CoCp(CO)2 adsorbed on bare NiAl(110) (coverage 1.08 per nm², intact) was studied in rev-vdW-DF2, where its shortest bond from adsorbate C to surface Ni equals 1.89 Å.
Within ωB97M-V/C-PCM//B3LYP-D4, HCl-mediated Si–N bond cleavage in the Si(OH)3-NH2 cluster model of SiN_x in water (3 further explicit waters, etchant at 1 mol/L, its parts already together, associative path) (remark: this method missed its lab check; the change with temperature is unreliable; ωB97M-V's Si-N barriers are far below those from measured etch rates) is found to have a log10 of the Eyring rate per bond in s⁻¹ (80 °C, 1 mol/L of preassociated etchant) of 5.9.
Within LC-ωPBE-D3(BJ)/SMD//B3LYP-D4 with no outer waters and a literature proton hydration energy, the reaction [Cu(C4H5O6)(H2O)5]⁺ ⇌ [Cu(C4H4O6)(H2O)3] + 2 H2O + H⁺ in aqueous solution (ligand, in any protonation state: L-tartrate) (remark: the same calculation in ωB97M-V/SMD missed its lab check; the method's mean absolute error on like measurements is 4.1 log units) is found to have a pKa at 25 °C of -2.4.
Within PBEsol, wurtzite Al0.83Sc0.17N with 8.33% Lu on the cation sublattice (stress-free, one quasi-random Al36Sc8Lu4N48 cell) (remark: the same calculation in r2SCAN+rVV10 missed its lab check) is found to have an optical permittivity perpendicular to c of 5.23 and an optical permittivity along c of 5.50.
Within PBEsol, the (557) face of cubic iridium (Ir) (No. 225) (unreconstructed, vicinal to (111)) (remark: not checked against measurements) is found to have a work function of 5.49 eV. Experimentally, Ir (fcc, Fm-3m) has a work function of 5.3 eV (polycrystal).
Within r2SCAN + transition-state theory with a kT/h prefactor, a Si dangling bond (backed by two Si and one Ge, a centre of the Pb family) near the interface of Si0.75Ge0.25(001)/SiO2 interface with Si0.75Ge0.25 pseudomorphically strained to Si (0.9 Å into the Si0.75Ge0.25 from interface 1, total charge 0, reaction: Si• + NH3 → Si-NH2 + H) (remark: one path at one site in one model; the bonds that change differ from those named; the released atom ends up bonded, not free; may include a change elsewhere in the stack; the products have a lower arrangement; not checked against measurements) is found to have a log10 of the zero-point-corrected reverse rate per second (at 125 °C) of 7.0 and a log10 of the zero-point-corrected reverse rate per second (at 400 °C) of 9.7.
a layer of atomic F on the Ni/Si-terminated NiSi(111) surface (axes b < a < c, 10.4 F atoms/nm²) was studied in RPBE on rescaled rev-vdW-DF2 geometries (remark: the same calculation in rev-vdW-DF2 missed its lab check on pure metals; metastable, as a structure with a displaced host atom lies lower), where its mean adsorption energy per F atom (F taken from gaseous HF minus ½ H2, negative if exothermic) equals -0.97 eV.
Within RPA+rSE@PBEsol//r2SCAN+rVV10, H2S adsorbed on NH2/NH3-terminated AlN(0001), 3 NH2 and 1 NH3 per 4 top Al atoms (coverage 1.00 per nm², intact) (remark: not checked against measurements; the slab has an unscreened polarization field) is found to have an adsorption energy (negative if bound) of -0.21 eV.
An O atom (bonded to 2 In and 1 Zn; to 3 In and 1 Zn without the defect; 3.54 Å from the defect) at interstitial H (charge +1; as a hydroxyl; nearest metals Zn at 2.4 Å, Ga at 2.5 Å, In at 2.8 Å, In at 2.9 Å and Zn at 2.9 Å) in amorphous InGaZnO4 was studied in r²SCAN (remark: not checked against measurements; a learned potential made the glass; includes a lasting rearrangement of the glass; without the cell's charged background, about 0.2 eV higher per unit of positive charge; with the core hole its sign may differ), where its initial-state O 1s binding-energy shift (relative to its element's mean in the defect-free film) equals -0.37 eV and its initial-state O 1s binding-energy shift (relative to the same atom without the defect) equals 0.03 eV.
polar orthorhombic Hf0.5Zr0.5O2 (space group 29) with a cation-site Ce fraction of 6.25% (clamped to the polar phase's (111) plane at -3% biaxial strain, in its own lowest orientation, one quasi-random Hf15Zr15Ce2O64 cell) was studied in HSE06 on r2SCAN+rVV10 geometries (remark: not checked against measurements), where its energy relative to the polar Pca21 film equals -0.7 meV per formula unit.
Within r²SCAN, Ni interstitial in a-Al2O3 (charge -1, mean over cells' lowest sites) (remark: a learned potential made the glass) is found to have a Bader charge of Ni of -0.59 e and a net spin moment of 1 μB.
lanthanum substituted for hafnium at the head-to-tail 90° domain wall on the (011) plane of HfO2 (space group Pca2_1) (a twin that exchanges b and c, by the operation (a,c,b), charge -1, defect at (0.5, 0.5, 0) of the non-polar parent's cell, one defect per 74 Å² of wall) was studied in r2SCAN+rVV10 (remark: not checked against measurements; the two domains differ here, though by symmetry they shouldn't; the periodic cell distorts the wall's potential step; the wall slides freely from some places; uncorrected for its images' field, which can attract the wall), where its binding energy to the wall (positive if they attract) equals 0.413 eV.
The reaction H* + H* → H2(g) (recombinative desorption) at two neighbouring rebonded atoms at a step's foot (Ge-H and Ge-H) on otherwise Cl-covered Si(001)-(2×1) with SB steps (rebonded) (4.73 nm² cell) was studied in r2SCAN+rVV10 (remark: a state with two lone dangling bonds may have a lower, spin-polarized form), where its zero-point correction to the reaction energy (to the separated products) equals -0.14 eV.
Within r2SCAN+rVV10, a full inhibitor layer of acetylacetone (enol) (bound by Hacac → C5H7O2* + ½ H2) on clean molybdenum (110) surface (1.54 nm² cell, 3.3 molecules per nm²) (remark: this form may be reached only by further steps) is found to have a mean length of the C-Mo bonds to the surface of 2.37 Å, a mean length of the O-Mo bonds to the surface of 2.19 Å, a mean Bader charge of a molecule's largest adsorbed fragment of -1.74 e and a change in the cell's dipole moment from the uninhibited surface (positive if its positive end points outward) of 1.39 e Å.
Within PBE0-D3(BJ)//ωB97X-D3(BJ), gaseous Ga(OH)2 (name: dihydroxogallium) (remark: not checked against measurements) is found to have a vertical ionization energy of 8.81 eV, an adiabatic ionization energy of 7.80 eV, a vertical electron affinity of 1.49 eV, an adiabatic electron affinity of 1.95 eV and an anion vertical detachment energy of 2.38 eV.
Within r²SCAN, the nitrogen-silicon pair (N(O)–Si(Hf)) in monoclinic hafnium(IV) oxide (charge -1, on the O site with 4 Hf at 2.14 to 2.25 Å) is found to have a Bader charge of Hf (one atom 2.7 Å from the defect's centre) of 2.63 e, a Bader charge of Hf (one atom 2.8 Å from the defect's centre) of 2.63 e, a Bader charge of O (mean over 2 atoms 3.1 Å from the defect's centre) of -1.33 e, a Bader charge of O (one atom 3.4 Å from the defect's centre) of -1.36 e, a Bader charge of Hf (one atom 3.5 Å from the defect's centre) of 2.62 e and a Bader charge of O (one atom 3.6 Å from the defect's centre) of -1.28 e.
the gas-phase ligand-exchange reaction RuCl2(CO)3 + BH3 → RuHCl(CO)3 + BH2Cl was studied in r2SCAN-D4//ωB97X-D3(BJ) (remark: not checked against measurements), where its reaction enthalpy at 298 K equals -77.5 kJ/mol.
The reaction N-H* + SiMe3(NMe2) → N-SiMe3* + HNMe2 (SiMe3(NMe2) = (dimethylamino)trimethylsilane) on β-Si3N4(0001) with a mixed termination of Si-H at 6.0 nm⁻² and NH at 6.0 nm⁻² (1.50 nm² cell) was studied in HSE06-D3(BJ)//r2SCAN+rVV10 (remark: not checked against measurements), where its reaction energy (from the separated reactants to the adsorbed products) equals -0.31 eV, its reaction energy (from the separated reactants to the separated products) equals 0.07 eV and its desorption energy of the gaseous product equals 0.38 eV.
anatase TiO2 with 1 Y for Ti and 1 P for Ti in 8 formula units (lowest arrangement found, stress-free, space group Cm, the ideal anatase cell's axes a ≤ b) was studied in r2SCAN+rVV10 (remark: not checked against measurements; the anatase cell is partly reconstructed; includes local shifts around the defects), where its mean polar displacement of Ti along a equals 0.000 Å, its mean polar displacement of Ti along b equals 0.243 Å, its mean polar displacement of Ti along c equals 0.104 Å and its ionic polarization from formal charges equals 6.3 μC/cm².
Within rev-vdW-DF2, an ordered monolayer of the thiol C11H22S (R-SH → RS* + ½ H2, R = undec-10-enyl) on bare Cu(111) substrate (4.55 molecules per nm², 1 per cell) (remark: this kind of calculation missed its lab check; without the metal adatoms that real thiolates bind; such tilts were far too large) is found to have a tilt of the tails from the surface normal of 37 degrees.
Within r²SCAN, a Zn atom (bonded to 4 O; 3.33 Å from the defect) at interstitial H (charge +1; as a hydroxyl; nearest metals Ga at 2.5 Å, Zn at 2.5 Å, Zn at 2.5 Å, Zn at 2.6 Å and Zn at 2.9 Å) in amorphous 1:1:4 indium-gallium-zinc oxide (remark: not checked against measurements; a learned potential made the glass; without the cell's charged background, about 0.2 eV higher per unit of positive charge; with the core hole its sign may differ) is found to have an initial-state Zn 1s binding-energy shift (relative to its element's mean in the defect-free film) of 0.01 eV and an initial-state Zn 1s binding-energy shift (relative to the same atom without the defect) of 0.04 eV.
An O atom (bonded to 2 In, 1 Ga and 1 Zn; 2.76 Å from the defect) at interstitial H (charge -1; as H on metal; nearest metals Zn at 1.7 Å, Ga at 1.9 Å, Zn at 2.6 Å, Ga at 2.9 Å and In at 3.0 Å) in amorphous In-Ga-Zn oxide (In:Ga:Zn = 1:2:1) was studied in LAK on r2SCAN geometries (remark: such values missed their lab check; a learned potential made the glass; usually not the lowest form at this charge; includes a lasting rearrangement of the glass), where its quadrupole coupling C_Q of ¹⁷O equals -1.92 MHz.
gaseous BaMe⁻ (singlet, anion of: methylbarium) was studied in ωB97X-D3(BJ), where its zero-point energy equals 0.859 eV, its lowest harmonic wavenumber equals 277 cm-1 and its highest harmonic wavenumber equals 3002 cm-1.
the aqueous reaction H3PO4 + Ti(OH)3(OTiF(OH)2) → TiF(OH)2(OP(O)(OH)2) + Ti(OH)4 (undissociated molecules at 1 mol/L in pure water, no explicit solvent) was studied in r2SCAN-D4/SMD//B3LYP-D4 (remark: checked against only a few measurements), where its Gibbs energy of reaction at 25 °C equals 6.1 kJ/mol.